DFT results

Compound, Space group, Method, Remark, K/μ, Longitudinal sound velocity [km/s], Transverse sound velocity [km/s], Mean sound velocity v_m [km/s], Debye temperature [K], Minimum phonon thermal conductivity [W m-1 K-1]
ordered FeTe0.75S0.25, "P4mm, no. 99", r2SCAN+rVV10, -, 1.39, 3.00, 1.82, 2.01, 209, 0.45
C10H16ClN, P21, r2SCAN+rVV10, -, 2.67, 3.59, 1.80, 2.02, 283, 0.89
SrLaIr2Ge4, "Amm2, no. 38", DFT-r2SCAN, "metallic, and in good metals electrons carry most of the heat", 2.66, 4.17, 2.09, 2.34, 252, 0.61
γ-Co2Zn11, -, DFT-r2SCAN, "metallic, and in good metals electrons carry most of the heat", 2.07, 4.83, 2.62, 2.92, 367, 1.0
Cr3FeRh4, I4/mmm, DFT-r2SCAN, "metallic, and in good metals electrons carry most of the heat", 1.76, 5.91, 3.36, 3.73, 468, 1.2
ScHfPd2, "Fm-3m, no. 225", DFT-r2SCAN, "metallic, and in good metals electrons carry most of the heat", 3.87, 4.34, 1.90, 2.15, 244, 0.66
CdVF6, "P-1, no. 2", r2SCAN+U, -, 1.23, 3.12, 1.95, 2.15, 267, 0.68
ScTi3S6, "P-1, no. 2", DFT-r2SCAN, -, 1.38, 6.25, 3.80, 4.20, 466, 1.1